wurtzite GaN (P63mc), P on N's site next to P on N's site, charge +2, Cs symmetry
functional: RPBE at r2SCAN's lattice
mean separation of the defect's phosphorus atom from 3 neighbouring gallium atoms: 2.258 Å